{"compound": "tantalum (Ta)", "space_group": "No. 229", "system": "randomly located hydrogen interstitial defects (H_i), 6.0 per 100 lattice sites", "method": "DFT (PBEsol)", "RMS atomic displacement from lattice sites [angstrom]": 0.04, "largest principal strain against the perfect crystal at equal volume (in any cell, uncertain by up to 2 points) [%]": 0.3, "average interstitial–Ta coordination number": 4}
{"compound": "the gas-phase dissociation IrCl2Br⁻ → IrClBr⁻ + Cl", "method": "ωB97M-V//ωB97X-D3(BJ)", "remark": "not checked against measurements; a ground state's spin is unsure", "energy of dissociation at 0 K [eV]": 2.84}
{"compound": "amorphous SiO2 with 4.1×10¹⁴ OH/cm²", "system": "inhibitor layer of (dimethylamino)dimethyl(3,3,3-trifluoropropyl)silane (bound by SiMe2(C2H4CF3)(NMe2) + H* → SiC5H10F3* + C2H7N), 1.45 nm² cell", "method": "optB88-vdW//r²SCAN+rVV10", "remark": "r2SCAN+rVV10 missed its lab check on layers' densities and losses; one patch of a glass that a learned potential made; the slab has a lower form", "areal density at saturation (limit: no sites left, or further molecules bound more than 0.5 eV less strongly than the first) [molecules per nm²]": 2.1}
{"compound": "hydroxylated monoclinic ZrO2(-111) surface (4.5 bridging OH/nm²)", "system": "surface Zr atom (bonded to 6 O, and to Cl of the adsorbate; 1.7 Å below the adsorbate-free surface's top heavy atom) beside reacted Cl2 (split into Cl (on Zr) and ClHO (with OH from the slab, on Zr)), coverage 0.75 per nm²", "method": "r²SCAN ΔSCF on r²SCAN+rVV10 geometries", "remark": "its lab check passed, but had no case like this; its calibration, in a metal, may not carry over; other products may be lower; less sure for a transition metal in a compound", "Zr 3d5/2 XPS binding energy referred to the vacuum level of the surface before adsorption and calibrated to a single measured peak [eV]": 186.16}
{"compound": "O-adatom-covered hexagonal MoSi2(10-11) (Si-terminated)", "system": "1.07 nm² cell", "method": "rev-vdW-DF2", "remark": "the surface itself rearranges", "φ (coverage 11.2 nm⁻²) [eV]": 5.92, "average net Bader charge on each adsorbate at 11.2 nm^-2 [e]": -1.55, "φ (coverage 13.1 nm⁻²) [eV]": 5.91, "average net Bader charge on each adsorbate at 13.1 nm^-2 [e]": -1.55, "φ (coverage 15.0 nm⁻²) [eV]": 5.76, "average net Bader charge on each adsorbate at 15.0 nm^-2 [e]": -1.54}
{"compound": "a-InGaZnO (In:Ga:Zn = 1:1:4)", "system": "O atom (bonded to 1 In and 3 Zn; 2.82 Å from the defect) at an O vacancy holding one H (charge -1; as H on metal; the missing O was bonded to 1 In and 3 Zn; nearest metals Ga at 1.5 Å, In at 1.8 Å, Zn at 2.5 Å, Zn at 2.6 Å and Zn at 3.3 Å)", "method": "DFT (r2SCAN)", "remark": "such values missed their lab check; a learned potential made the glass; metals trap two of the electrons, and in HSE06 such forms are almost never as stable as charge +1", "oxygen-17 quadrupolar coupling C_Q [MHz]": -1.98, "electric-field-gradient (EFG) asymmetry η": 0.89}
{"compound": "otherwise hydrogen-covered silicon (110) face", "system": "band of the Si-Si stretch of SiH3 bonded to Si (mixed with the motion of the slab's own bonds; one mode per cell) at the reacting site after the step SiH4(g) → SiH3* + H* (at two bonded surface atoms (bare Si and bare Si)), 1.3 nm² cell", "method": "rev-vdW-DF2", "remark": "the product may have lower forms", "avg. bond length (stretching bonds) [angstrom]": 2.365}
{"compound": "cubic diamond (carbon)", "system": "N interstitial defect (N(i)), charge 0, spin 1/2, about C2v symmetry, nucleus: C with 4 C at 1.50 to 1.55 Å, 3.54 Å from the atom with the most spin, mean of 4 alike", "method": "hybrid DFT (HSE06)", "isotropic ¹³C hyperfine coupling constant [MHz]": 9.62, "¹³C anisotropic hyperfine parameter b (A∥ = a + 2b) [MHz]": 1.20, "net spin within the atom's Voronoi cell [electrons]": 0.008, "site-projected net spin of s character (PAW sphere) [electrons]": 0.001, "net p-electron spin within the atom's projector augmented-wave sphere [electrons]": 0.004}